Formula  Space group  Case  Method  Remark  Result
LaCa₃Ge₄  Imm2  -  r²SCAN, with independent particles  -  imaginary refractive index k of the film at 365 nm 2.70; Re(ñ) of the film at 365 nm 2.86
Mo₃Hg₈O₁₃  P1̄  -  r²SCAN+rVV10  -  G 14 GPa; E-modulus 39 GPa
T′-lanthanum cuprate  -  -  r²SCAN+U  -  mean free path at which the normalized cumulative κph reaches 0.5 at 300 K in r²SCAN+U BTE calculations 15.8 nm; four-phonon scattering fraction for heat-carrying modes at 300 K from the Boltzmann transport equation with r2SCAN+U 6.0 %
MnMg₂F₆  P3̄1m  temperature: 300  Boltzmann equation in r²SCAN+U  -  mean relative phonon linewidth at 300 K (BTE, r2SCAN+U) 1.66 %; wave-like tunneling fraction of the lattice thermal conductivity at 300 K from the Boltzmann transport equation with r2SCAN+U 5.01 %
In16O17  I-4m2  -  DFT-r2SCAN  -  formation energy -1.54 eV atom⁻¹
RuCoN₂  I4̄2d  -  DFT-r2SCAN  -  atomic volume 10.6 Å³/atom
NiLaAsO₆  P6₃22  -  DFT-HSE06  -  theoretical lowest direct bandgap 3.22 eV
K4Cu3O2(BO3)  P21/m  -  r²SCAN+U  -  atomic volume 18.1 Å³/atom
V5CN4  P-6m2  -  DFT-r2SCAN  the magnetic order is undecided  maximum local magnetic moment 0.19 Bohr magnetons; μ_0M_s 0.08 T; absolute DOS spin polarization at EF 29 %; energy of the lowest non-ferromagnetic order relative to the ferromagnetic state 0.0 meV per magnetic atom
W₃N₂  R3̄m  -  DFT-r2SCAN  -  bulk modulus 385 GPa
CaRh2O4  Pnma  temperature: 300  DFT-r2SCAN  -  lattice thermal conductivity along the c axis at 300 K (BTE, r2SCAN) 11.14 W/(m·K)
In₂Cs₂O₃  Pnc2  -  an optimally tuned hybrid (PBE-based)  -  SR exact-exchange weight from optimal tuning 21.5 %; Wannier function spread (tuning orbital) 1.71 Å²
Pt5Al2O4  R-3m  -  DFT-r2SCAN  -  atomic volume 11.9 Å³/atom
magnesium indium telluride  R3̄m  wavelength: 850, thickness: 1500, diameter: 30, bias: 3, gap: HSE06, bands: hse06  AMSET (on HSE06's bands)  -  electron mobility (μe) in the PD 525.7 cm²/Vs; mobility μp of holes in the photodiode material 26.8 cm²/Vs
zirconium monogermanide  Cmcm  spin-orbit: if heavy  DFT-r2SCAN  -  phonon contribution to the resistivity at T = 300 K along the best-conducting axis 23.00 μΩ-cm; ratio of the largest to the smallest principal resistivity 1.20; phonon-limited resistivity at 77 K from the Ziman formula (r2SCAN, including any spin-orbit correction) 3.62 μΩ-cm; temperature coefficient of the phonon-limited resistivity at 300 K (r2SCAN, with any spin-orbit correction) 0.368 % per K; τ_Drude (300 K, r2SCAN, SOC-corrected where applicable) 16.7 fs; ωp (r2SCAN + SOC correction, if any) 3.36 eV
NdTh  R-3m  -  r²SCAN+rVV10  -  atomic volume 33.2 Å³/atom
Cs2CuVTe3S  P-1  -  DFT-r2SCAN  -  formation energy -0.90 eV atom⁻¹
VTi₂C₃  P6₃/mmc  -  DFT-r2SCAN  -  maximum local magnetic moment 0.41 Bohr magnetons; μ_0M_s 0.12 T; absolute DOS spin polarization at EF 8 %; energy of the lowest non-ferromagnetic order relative to the ferromagnetic state 10.6 meV per magnetic atom
InLuCaSrTe₄  P2/m  -  DFT-r2SCAN  -  atomic volume 34.2 Å³/atom
La3TiN4F  I4/mcm  -  r²SCAN with the gap of HSE06, with independent particles  -  imaginary refractive index k of the film at 532 nm 0.01; Re(ñ) of the film at 532 nm 2.92
tungsten pentoxide  C2/c  -  r²SCAN+U  -  maximum local magnetic moment 0.38 Bohr magnetons; μ_0M_s 0.00 T; energy of the lowest non-ferromagnetic order relative to the ferromagnetic state -4 meV per magnetic atom
PtLa₂BaO₅  P4/mbm  -  DFT-r2SCAN  -  G 50 GPa; E-modulus 133 GPa
NiP₄F₁₂  I4̄3m  -  DFT-HSE06  -  theoretical VBM–CBM gap 6.31 eV
antiperovskite Lu3InN  Pm-3m  -  DFT-r2SCAN  -  formation energy -1.14 eV atom⁻¹